First-principles data

When In2GaAl2P5 [R3m] is calculated with DFT (LDA) (remark: doubtful: it includes the strain energy of another functional's geometry), the formation energy is -0.38 eV/atom.

We ran SevenNet-l3i5+D3(BJ) (machine-learned potential) on orthorhombic MgSiN2 [Pna21] and found that its formation energy is -1.34 eV/atom.

When CaCd3Ge [P4/nmm] is calculated with DFT-PBE (remark: doubtful: it includes the strain energy of another functional's geometry), the formation energy is -0.16 eV/atom.

When rhombohedral LaAlO3 is calculated with PBE+D3 (remark: doubtful: it includes the strain energy of another functional's geometry), the formation energy is -3.33 eV/atom. Experimentally, it has a formation enthalpy of -3588 kJ/mol for La2Al2O6 (298 K).